a single Ni adatom at a close-packed step of Au(100) by transition-state theory on RPBE with r2SCAN+rVV10's prefactor (remark: the same calculation in r2SCAN+rVV10 missed its lab check on barriers; the prefactor is assumed, and may be tenfold off) => push-out rate per path for descending the step at 25 °C 3.9e+10 s⁻¹, push-out rate per path for descending the step at 100 °C 1e+11 s⁻¹
hydroxylated monoclinic ZrO2(001), with 7.5 bridging OH per nm², band of the O-H stretch of hydrogen-bonded OH bonded to two Zr (4 modes per cell), 1.1 nm² cell by PBEsol (remark: not checked against measurements) => surface-normal component of the infrared intensity per cell 9.5 km/mol
WC (tungsten carbide) (P-6m2), vacancy-mediated migration of Ir, substitutional on the C site, paired with V_C by r²SCAN => Bader charge of Ir in the lowest-energy configuration -0.83 e, Ir magnetic moment in the lowest-energy configuration 0 μB, relaxation volume in the lowest-energy state 12.6 Å3, shortest Ir-W distance in the lowest-energy state 2.39 angstrom, shortest Ir-C distance in the lowest-energy state 2.41 angstrom
C (carbon) (Fd-3m), vacancy–Sn complex (V_C–Sn_C), charge 0, spin 1, about D3d symmetry, nucleus: Sn with 6 C at 2.09 Å, part of the defect, 2.09 Å from the atom with the most spin by DD-PBE0 on HSE06 geometries (remark: the isotropic part lacks core polarization) => isotropic component of the tin-119 hyperfine tensor 950 MHz, anisotropic ¹¹⁹Sn hyperfine coupling constant b (A∥ = a + 2b) -16.0 MHz
out-diffusion of fluorine at the stepped (211) surface of rhodium, surface coverage of 5.6 F atoms per nm², 4 per supercell, most weakly adsorbed atom going from its most favorable site no deeper than 2.15 Å to its most favorable surface site, the rest left on the surface by RPBE + harmonic transition-state theory on rescaled rev-vdW-DF2 geometries and vibrations (remark: not checked against measurements; metastable, as a structure with a displaced host atom lies lower; the saddle leads to a state with a displaced host atom; almost no barrier, so only a formal rate) => decadic logarithm of the 200 °C rate coefficient in s⁻¹ 13.0, decadic logarithm of the 300 °C rate coefficient in s⁻¹ 13.1, decadic logarithm of the 400 °C rate coefficient in s⁻¹ 13.1
the product complex of the gas-phase ligand exchange Pt(MeCp)(CH3)3 + SiCl4 → Pt(MeCp)(CH3)2Cl + SiCl3CH3, singlet by ωB97X-D3(BJ) => Pt-C internuclear distance for the bond broken in going from reactants to products 4.69 angstrom, Mayer bond order of the Pt–C bond broken in the reaction 0.00, Si-Cl internuclear distance for the bond broken in going from reactants to products 4.31 angstrom, Mayer bond order of the Si–Cl bond broken in the reaction 0.00, r_Pt–Cl (bond formed during the reaction) 2.32 angstrom, Mayer bond order for the platinum–chlorine bond established in the course of the reaction 0.75
Sn at the Ir(111)/TiN(111) coincidence interface with Ti-terminated TiN, one impurity atom per 1.02 nm², near-coincidence match of 16:13 surface cells, in-plane rotation 13.9°, misfit accommodated by straining TiN 0.8% and 0.8% by r²SCAN (remark: not checked against measurements; an idealized interface, with no sites tried inside the TiN; the conductor would break within itself first) => free-surface segregation energy of a solute from a substitutional site in bulk Ir to the TiN fracture surface (negative if bound) -1.51 eV
MFM capacitor at 0 V (ferroelectric: tetragonal P4mm PbZr0.5Ti0.5O3 (001), both electrodes: Ag (001)), 16 cation planes thick, ending in (Zr,Ti)O2 below and PbO above, ordered alloy, fcc Ag strained to fit the film, single domain, polarized toward the top interface, planes counted from the interface that the polarization points away from by r2SCAN+rVV10 (remark: not checked against measurements) => PDOS of cation plane 13 at the Fermi level 0.00069 per eV per cation, PDOS of cation plane 14 at the Fermi level 0.0023 per eV per cation, PDOS of cation plane 15 at the Fermi level 0.014 per eV per cation, PDOS of cation plane 16 at the Fermi level 0.089 per eV per cation
hexagonal germania, H–Y complex (H_i–Y_Ge), charge 0, C1 symmetry, local vibrational mode: the 3rd highest of 4, mostly of atoms other than the defect's H, in a phonon gap by PBEsol at r2SCAN's lattice (remark: its lab check passed, but had no case like this) => harmonic vibrational frequency (72-site supercell, single k-point) 674 cm-1
a-In–Ga–Zn–O with cation ratio In:Ga:Zn = 4:1:1, Ga atom (bonded to 4 O; 3.84 Å from the defect) at interstitial H (charge -1; as H on metal; nearest metals Zn at 1.8 Å, In at 1.8 Å, Zn at 3.2 Å, Ga at 3.4 Å and Ga at 3.7 Å) by HSE06 on r2SCAN geometries (remark: such values missed their lab check; a learned potential made the glass; usually not the lowest form at this charge; includes a lasting rearrangement of the glass) => quadrupole interaction constant C_Q of the ⁷¹Ga nucleus 16.3 MHz
hydroxylated (101) face of α-cristobalite SiO2 with 4.9 OH nm⁻² present as single silanols, band of the O-H stretch of OH bonded to Hf (the highest in wavenumber of 3 such; one mode per cell) at the reacting site before the step Hf-O-H* + SiMe3(NMe2) → Hf-O-SiMe3* + HNMe2 (earlier: HfCl4 binds at O-H and loses Cl as HCl, then H2O replaces the grafted group's Cl with OH, releasing HCl (three times)), slab model with a cell area of 1.6 nm² by PBEsol (remark: not checked against measurements) => surface-normal component of the infrared intensity per cell 110 km/mol
HfCl4 + BBr3 → HfBrCl3 + BBr2Cl (gas-phase ligand exchange) by ωB97X-D3(BJ) => singlet TS entropy with respect to the isolated reactants (step 1 of 2, 298 K, 1 bar) -161.1 J/(mol K), ZPE(TS) − ΣZPE(separated reactants) for step 1 of 2 on the singlet path 0.5 kJ mol⁻¹
thermal ALD of Co on Co(0001) from CoCp2 and H2O, doses: 10 Pa for 2 s then 100 Pa for 10 s, with 5 s purges by a mean-field microkinetic model on optB88-vdW//rev-vdW-DF2 (worse than guessing on published processes) (remark: this model missed its lab check; the model has no sink for the precursor's carbon, so any that stays limits growth; no growth of Co, with solid C favoured; that may be false, as this functional puts deposition too far uphill) => net Co atom uptake per ALD cycle at 100 °C 0.00 atoms/nm², net Co atom uptake per ALD cycle at 200 °C 0.0057 atoms/nm²
TiBr4 + TiCl4 → TiBr3Cl + TiBrCl3 (gas-phase ligand exchange) by transition-state theory with Eckart tunneling on ωB97M-V//ωB97X-D3(BJ) (remark: not checked against measurements) => log10 per-collision reaction probability (HPL, 100 °C) -7.5, log10 per-collision reaction probability (HPL, 200 °C) -7.1, log10 per-collision reaction probability (HPL, 300 °C) -6.8, log10 per-collision reaction probability (HPL, 400 °C) -6.6
*SiBrI2 → *SiBrI + *I on Mo5Si3(110) (Si-terminated) by rev-vdW-DF2 (remark: not checked against measurements) => surface reaction energy ΔE, each adsorbate in its own cell -0.93 eV
Ni2Si (dinickel silicide) (Pnma), Na on the Ni site, energetically preferred site among the inequivalent ones by r²SCAN (remark: not checked against measurements) => heat of solution of sodium (references: bulk Na and bulk Ni) 2.66 eV